Simulation summary

At the rev-vdW-DF2 level, a single Ir-for-Si substitution 4.6 Å deep in the Si/Ti-terminated C54-TiSi₂(131) slab (indexed with a < b < c) shows a height of the iridium atom over the uppermost atoms of the pristine surface of -4.56 angstrom, a distance of Ir from the ideal lattice position of 0.11 angstrom, a minimum Ir–Si interatomic distance of 2.51 angstrom, a minimum Ir–Ti interatomic distance of 2.53 angstrom, a Bader net atomic charge Q(Ir) of -1.36 e and a Δr_max (host atoms) of 0.10 angstrom.